We ran PBEsol on Cd2Sn4Se5Te in P3m1 and found that its formation energy per atom is -0.41 eV atom⁻¹. We ran HSE06 on HfFe2Pd9 in P4/mmm, no. 123 (-1% biaxial strain in the (110) plane) and found that its calculated electronic band gap is 0.00 eV. We ran PBEsol on Mn3P in Cmcm, no. 63 (-1.6% uniaxial strain along [010]) and found that its magnetic moment is 0.35 μ_B/atom. We ran r²SCAN on CaIrPb2 in Cmcm, no. 63 (+2% biaxial strain in the (001) plane) and found that its density of states within about 0.2 eV of the Fermi energy is 0.478 states/eV per atom, its strain energy per atom is 4.105 meV per atom and its mean in-plane stress σ∥ (positive = tensile) is 1.356 GPa.